DFT results

Task: estimate the DFT (r2SCAN) result for an O atom (bonded to 1 In and 3 Zn; 2.50 Å from the defect) at an O vacancy holding one H (charge -1; as H on metal; the missing O was bonded to 1 In and 3 Zn; nearest metals Zn at 1.5 Å, Zn at 1.8 Å, In at 2.0 Å, Zn at 2.5 Å and Zn at 3.1 Å) in non-crystalline In-Zn oxide of metal composition In:Zn = 1:3 (remark: such values missed their lab check; a learned potential made the glass; it may ionize in a larger cell; metals trap two of the electrons, and in HSE06 such forms are almost never as stable as charge +1).
Answer: ¹⁷O quadrupolar coupling constant C_Q 2.53 MHz and quadrupolar asymmetry parameter ηQ 0.69

Task: estimate the LAK on r2SCAN geometries result for an O atom (bonded to 1 In and 2 Ga; 1.79 Å from the defect) at interstitial H (charge +1; as a hydroxyl; nearest metals In at 2.4 Å, Zn at 2.5 Å, Zn at 2.6 Å, In at 2.6 Å and Ga at 2.7 Å) in amorphous InGaZnO4 (remark: such values missed their lab check; a learned potential made the glass).
Answer: ¹⁷O quadrupolar coupling constant C_Q 5.28 MHz

Q: What does DFT (r2SCAN) give for an O atom (bonded to 3 Ga; 2.52 Å from the defect) at interstitial H (charge +1; as a hydroxyl; nearest metals Ga at 2.2 Å, Ga at 2.3 Å, Ga at 2.6 Å, Ga at 2.8 Å and Ga at 3.4 Å) in amorphous Ga-Zn oxide (Ga:Zn = 2:1) (remark: such values missed their lab check; a learned potential made the glass)?
A: The ¹⁷O quadrupolar coupling constant C_Q is 4.98 MHz and the quadrupolar asymmetry parameter ηQ is 0.36.

Q: What does DFT (r2SCAN) give for an O atom (bonded to 3 Ga; 3.67 Å from the defect) at an O vacancy (charge +2; the missing O was bonded to 3 Ga; nearest metals Ga at 1.9 Å, Ga at 2.0 Å, Ga at 2.1 Å, Ga at 2.7 Å and Ga at 2.9 Å) in amorphous Ga2O3 (remark: such values missed their lab check; a learned potential made the glass)?
A: The ¹⁷O quadrupolar coupling constant C_Q is 5.49 MHz and the quadrupolar asymmetry parameter ηQ is 0.07.

Task: estimate the LAK on r2SCAN geometries result for an O atom (bonded to 2 In, 1 Ga and 1 Zn at 1.89 to 2.32 Å) in amorphous In-Ga-Zn oxide (In:Ga:Zn = 1:2:1) (defect-free, quenched sample 4) (remark: such values missed their lab check; a learned potential made the glass).
Answer: ¹⁷O quadrupolar coupling constant C_Q -3.70 MHz

Q: What does LAK on r2SCAN geometries give for an O atom (bonded to 1 In, 1 Ga and 2 Zn at 1.79 to 2.26 Å) in amorphous In-Ga-Zn oxide (In:Ga:Zn = 3:2:1) (defect-free, quenched sample 1) (remark: such values missed their lab check; a learned potential made the glass; the sign means little, as η is near 1)?
A: The ¹⁷O quadrupolar coupling constant C_Q is -2.40 MHz.

Task: estimate the DFT (r2SCAN) result for an O atom (bonded to 2 In and 1 Ga; 3.51 Å from the defect) at an O vacancy (charge 0; the missing O was bonded to 2 In and 1 Ga; nearest metals In at 1.6 Å, In at 1.8 Å, Ga at 2.8 Å, In at 3.2 Å and In at 3.9 Å) in amorphous In-Ga-Zn oxide (In:Ga:Zn = 4:1:1) (remark: such values missed their lab check; a learned potential made the glass; includes a lasting rearrangement of the glass).
Answer: ¹⁷O quadrupolar coupling constant C_Q 4.47 MHz and quadrupolar asymmetry parameter ηQ 0.80

Q: What does HSE06 on r2SCAN geometries give for an O atom (bonded to 1 In, 1 Ga and 2 Zn; 3.37 Å from the defect) at an O vacancy holding two H (charge +2; as one H on metal and a hydroxyl; the missing O was bonded to 2 In and 2 Zn; nearest metals In at 2.0 Å, Zn at 2.5 Å, In at 2.8 Å, Zn at 3.1 Å and Zn at 3.5 Å) in amorphous multicomponent oxide with In, Ga and Zn cations in a mole ratio of 1:1:2 (remark: such values missed their lab check; a learned potential made the glass)?
A: The ¹⁷O quadrupolar coupling constant C_Q is 4.39 MHz.

Task: estimate the HSE06 on r2SCAN geometries result for an O atom (bonded to 1 In, 1 Ga and 1 Zn; 3.01 Å from the defect) at an O vacancy holding one H (charge -1; as H on metal; the missing O was bonded to 1 Ga and 2 Zn; nearest metals Zn at 1.6 Å, Ga at 1.6 Å, Zn at 2.2 Å, Zn at 2.6 Å and In at 3.3 Å) in amorphous In-Ga-Zn oxide (In:Ga:Zn = 2:1:1) (remark: such values missed their lab check; a learned potential made the glass; the structure isn't a minimum in HSE06; it may ionize in a larger cell; metals trap two of the electrons, and in HSE06 such forms are almost never as stable as charge +1).
Answer: ¹⁷O quadrupolar coupling constant C_Q 4.28 MHz

Q: What does HSE06 on r2SCAN geometries give for an O atom (bonded to 4 Zn at 1.92 to 2.02 Å) in amorphous In-Ga-Zn oxide (In:Ga:Zn = 1:3:6) (defect-free, quenched sample 2) (remark: such values missed their lab check; a learned potential made the glass)?
A: The ¹⁷O quadrupolar coupling constant C_Q is 0.71 MHz.

Q: What does LAK on r2SCAN geometries give for an O atom (bonded to 3 In and 1 Zn; 3.02 Å from the defect) at an O vacancy holding one H (charge +1; as H on metal; the missing O was bonded to 3 In and 1 Zn; nearest metals Zn at 1.8 Å, In at 2.1 Å, In at 2.3 Å, In at 2.6 Å and In at 3.4 Å) in non-crystalline In-Zn oxide of metal composition In:Zn = 2:1 (remark: such values missed their lab check; a learned potential made the glass)?
A: The ¹⁷O quadrupolar coupling constant C_Q is 3.08 MHz.

Q: What does HSE06 on r2SCAN geometries give for an O atom (bonded to 1 Ga and 3 Zn; 3.78 Å from the defect) at interstitial H (charge -1; as H on metal; nearest metals Zn at 1.7 Å, Ga at 1.8 Å, In at 2.6 Å, Ga at 3.2 Å and Zn at 3.2 Å) in amorphous multicomponent oxide with In, Ga and Zn cations in a mole ratio of 3:1:2 (remark: such values missed their lab check; a learned potential made the glass; usually not the lowest form at this charge)?
A: The ¹⁷O quadrupolar coupling constant C_Q is -0.78 MHz.